Computed values

Rb₂BeSiO₄(110) (space group F4̄3m) (different surface termination) was studied in r²SCAN (remark: may be polar), where its surface energy equals 2.0 J/m².